formula; symmetry; case; theory; remark; result
Y2CaSe4; Fd-3m; -; DFT (PBE); -; "hole conductivity effective mass (directional harmonic mean) 0.698 m_e; G_VRH 11.17 GPa; modulus of elasticity (Hill average) 31.10 GPa; c11 54.99 GPa; c12 44.82 GPa"
scandium orthoaluminate; R3; -0.5% (0001) biaxial strain; DFT-LDA; doubtful; hole conductivity effective mass (directional harmonic mean) 3.434 m_e
ordered Ta0.5Nb0.5C; R-3m; -; DFT (PBE); -; volume 11.2 Å3/atom
In5GaP6; P-4m2; +1% uniaxial strain parallel to [001]; PET-OMat-S+D3(BJ) (machine-learned potential); -; "strain energy Es 0.441 meV/atom; longitudinal stress in uniaxial tension (+) or compression (−) 0.595 GPa"